Calculated properties

TaS2, N substituting for S in a sheet, 4.17% N
functional: r2SCAN
density of states within about 0.4 eV of the Fermi level: 0.300 states/eV per atom

Pd3AuBi2Sb6 (R-3), neutral Bi vacancy, 48-atom cell
functional: PBEsol
density of states within about 0.4 eV of the Fermi level: 0.424 states/eV per atom

WPd3 (Fmmm)
functional: SOGGA
density of states within about 0.4 eV of the Fermi level: 0.627 states/eV per atom

MoAl5 (P6322), Hf_{Mo}, 1 out of 8
functional: HSE06
density of states within about 0.4 eV of the Fermi level: 0.161 states/eV per atom

ZrV7C4S4 (Cmc21), dopants far apart
functional: OFR2
density of states within about 0.4 eV of the Fermi level: 0.689 states/eV per atom

WMoPt2 (P4/mmm)
functional: HSE06
density of states within about 0.4 eV of the Fermi level: 0.541 states/eV per atom

Ga3AlN3As (Cm), Si_{Ga} (next to 4 N), doped with 5.56% silicon
functional: HSE06
density of states within about 0.4 eV of the Fermi level: 0.042 states/eV per atom

CaMgIn (I4/mmm), Zn_{Mg}, 1 out of 10
functional: HSE06
density of states within about 0.4 eV of the Fermi level: 0.502 states/eV per atom

BaInP (P4/nmm)
functional: HSE06
density of states within about 0.4 eV of the Fermi level: 0.185 states/eV per atom

Ti2Cu3Al (P63/mmc), Ga_{Al}, 1 out of 6
functional: WC
density of states within about 0.4 eV of the Fermi level: 0.852 states/eV per atom
spin polarisation near the Fermi level: 22.71 %
net spin moment of the cell: 16.56 μB
largest spin moment on one atom: 1.162 μB

BaAu2GaAl (I-4m2)
functional: r²SCAN+SOC
density of states within about 0.4 eV of the Fermi level: 0.489 states/eV per atom

SmVO3 (Pnma)
functional: MVS
density of states within about 0.4 eV of the Fermi level: 0.702 states/eV per atom
spin polarisation near the Fermi level: 98.00 %
largest spin moment on one atom: 5.244 μB

MnGa3 (P42/mnm)
functional: PBEsol
density of states within about 0.4 eV of the Fermi level: 0.378 states/eV per atom
spin polarisation near the Fermi level: 20.96 %
largest spin moment on one atom: 0.951 μB

SrIrZn2 (R3m), Ba_{Sr}, 1 out of 8
functional: r2SCAN
remark: doubtful
density of states within about 0.4 eV of the Fermi level: 0.432 states/eV per atom

GeSiC3 (Cm), B substituting for C (site 6 of 6), 1 in 18
functional: LDA
density of states within about 0.4 eV of the Fermi level: 0.078 states/eV per atom

Mo3WTe8 (Pm)
functional: r²SCAN+D3(BJ)
density of states within about 0.4 eV of the Fermi level: 0.275 states/eV per atom
energy of mixing from MoTe2 and WTe2 in the P21/m structure: 0.132 meV/atom

Ba6PdAu2Ag (R3), neutral V_{Au} (next to 6 Ba and 1 Pd), 30-atom supercell
functional: HSE06
density of states within about 0.4 eV of the Fermi level: 0.614 states/eV per atom

YMnPt6 (P4/mmm), Fe_{Pt} (next to 8 Pt and 4 Y), 1 out of 24
functional: PBEsol
density of states within about 0.4 eV of the Fermi level: 0.760 states/eV per atom
spin polarisation near the Fermi level: 10.16 %
net spin moment of the cell: 19.36 μB
largest spin moment on one atom: 3.791 μB

Ti3WGeSi7 (P2), neutral Ti vacancy (next to 10 Si, 2 Ti and 2 W), 36-atom cell
functional: HISS
density of states within about 0.4 eV of the Fermi level: 0.247 states/eV per atom

Eu2Sn2O7 pyrochlore
functional: PBEsol
density of states within about 0.4 eV of the Fermi level: 0.801 states/eV per atom
spin polarisation near the Fermi level: 99.87 %
largest spin moment on one atom: 6.068 μB

ε-TiO, Ge_{Ti} (6-fold site), 1 out of 18
functional: r²SCAN+SOC
density of states within about 0.4 eV of the Fermi level: 0.176 states/eV per atom

Ga6AlSn (P4/mmm)
functional: HSE06
remark: doubtful
density of states within about 0.4 eV of the Fermi level: 0.421 states/eV per atom

W4Mo4Si12GeC19 (R3m)
functional: rVV10
density of states within about 0.4 eV of the Fermi level: 0.384 states/eV per atom

BaPtSi3 (I4mm)
functional: r²SCAN+rVV10
density of states within about 0.4 eV of the Fermi level: 0.308 states/eV per atom